DFT results

The reaction [CHO2]* + Ru(tmm)(CO)3 → [CHO2]Ru(tmm)(CO)2* + CO (Ru(tmm)(CO)3 = tricarbonyl(trimethylenemethane)ruthenium) at a full inhibitor layer of HCOOH (bound by HCOOH + OH* → CHO2* + H2O; 1.4 per nm²), less one molecule per cell, on methylated a-SiO2 (SiOCH model) with 2.8 Si-CH3 and 1.4 OH per nm² (1.45 nm² periodic slab model) was studied in ωB97M-V//r2SCAN+rVV10 (remark: not checked against measurements; from a constrained structure, not a true saddle; one patch of a glass that a learned potential made; the slab may have a lower form), where its apparent activation energy relative to the separated reactants equals 1.35 eV and its activation barrier from the adsorbed state equals 1.93 eV.